According to LDA, a two-dimensional crystal of H2FeO2 has a lowest zone-center optical phonon frequency (negative if imaginary) of 252.0 cm-1.
According to PBE, In4PSb3 in #25 has a K0 of 41 GPa.
Experiment gives unstrained Si3N4 (α, P31c) a = 7.752, c = 5.62 Å (wool, X-ray diffraction) and a density of 3.19 g/cm³ (powder, X-ray density, X-ray diffraction). At the PBE level, alpha-Si3N4 in P31c (-2.4% uniaxial strain along [0001]) shows a unit cell dimension a of 7.851 angstrom, a unit-cell edge length c of 5.524 angstrom, a ρ_calc of 3.160 g/cm^3, an average nearest-neighbor distance ⟨dNN⟩ of 1.730 angstrom, a shortest bond length from Si to its first coordination sphere of 1.721 angstrom and a maximum distance from Si to its first-shell neighbors of 1.751 angstrom.
According to PBE, hafnium zirconium oxide (Hf3ZrO8) in #115 (-0.8% biaxial strain in the (110) plane) has a CBM effective mass of 0.94 m_0.
According to rev-vdW-DF2, thorium iridium silicide (ThIr2Si2) in #129 has a near-Fermi-level density of states (DOS, window half-width ≈ 0.2 eV) of 0.510 states/eV per atom.
According to r²SCAN, Sn2ZrGeS4Se4 in C2 has an average volume per atom of 30.0 Å³/atom.
At the PBEsol level, intermetallic MnFePdNi5 in #123 (+1.6% biaxial strain in the (100) plane, other dimensions held) shows a magnetization M of 1.23 μ_B/atom.
According to PBEsol, cobalt nickel silicide (CoNi2Si6) in #71 (at 2.5 GPa) has an average volume per atom of 12.5 Å³/atom.
At the WC level, KBr in F-43m (remark: doubtful: it includes the strain energy of another functional's geometry) shows a relative energy (rocksalt phase = 0) of 116.0 meV/atom.
According to PBE, intermetallic WV2 in #227 (on the lattice of TaV2) has a Poisson's ratio (Voigt–Reuss–Hill average) of 0.302, a polycrystalline longitudinal elastic wave velocity vl of 5.296 km s⁻¹, a speed of sound (shear waves, polycrystal) of 2.823 km s⁻¹ and a θD from the mean sound velocity of 379.7 K.
According to LDA, scandium yttrium indium oxide (Sc2YInO6) in #146 (+1.5% biaxial strain in the (0001) plane) has a CBM effective mass of 0.51 m_0.
According to PBE+D3, Nowotny–Juza lithium zinc phosphide has a CBM effective mass of 0.28 m_0.
At the PET-OMAD-S (machine-learned potential) level, WGeSi in #107 (+1% biaxial strain in the (001) plane) shows a strain energy Es of 3.799 meV/atom and a ⟨σ∥⟩ (tension positive) of 4.227 GPa.
As measured, Si (Fd-3m) has a longitudinal speed of sound of 8.95 km/s (298 K, isotropic average from elastic moduli) and a transverse speed of sound of 5.34 km/s. As measured, Si (diamond, Fd-3m) has a Debye temperature of 640 K (300 K). According to SCC-DFTB (tight binding), silicon-II has a polycrystalline longitudinal elastic wave velocity vl of 9.562 km s⁻¹, a speed of sound (shear waves, polycrystal) of 5.426 km s⁻¹ and a θD from the mean sound velocity of 704.4 K.
According to PBEsol, Cu2HgSiTe4 in I-42m (at 4 GPa) has an average volume per atom of 25.8 Å³/atom.
At the MACE-MPA-0 (machine-learned potential) level, epsilon-iron monosilicide shows an average volume per atom of 10.7 Å³/atom.
At the SCAN level, potassium bismuth hafnium oxide (KBiHf2O6) in #25 (+3% uniaxial strain along [010], other dimensions held) (remark: doubtful) shows a directional harmonic mean hole mass ⟨1/mh*⟩⁻¹ of 1.783 m_0.
At the LDA level, indium gallium antimonide (In3GaSb4) in #215 shows a formation energy from the elements of -0.09 eV/atom.
At the r²SCAN level, SiSn in Fm-3m (remark: doubtful: it includes the strain energy of another functional's geometry) shows a formation energy from the elements of 0.44 eV/atom.
At the r²SCAN level, calcium lead zirconium oxide (CaPbZr2O6) in #25 (at 2.5 GPa) shows a calculated smallest direct gap of 3.666 eV.
At the PBE level, cadmium hafnium tin oxide (Cd2HfSnO6) in #146 shows a calculated smallest direct gap of 1.839 eV.
At the PBE level, lanthanum oxytelluride in #139 shows a lowest zone-center optical phonon frequency (negative if imaginary) of 66.75 cm-1, an orientationally averaged electronic relative permittivity εr,∞ of 6.958, a long-wavelength refractive index n∞ averaged over polarisation directions of 2.638 and a Δn (ne − no) of -0.210.
In experiments on ZnGeN2 (Pna21), the band gap is 3.2 eV. At the PBE level, beta-NaFeO2-type zinc germanium nitride shows a calculated band gap of 1.66 eV.
According to PBE, intermetallic Ag3Cu3AlSn in #6 (+3.6% biaxial strain in the (001) plane) has a near-Fermi-level density of states (DOS, window half-width ≈ 0.2 eV) of 0.300 states/eV per atom.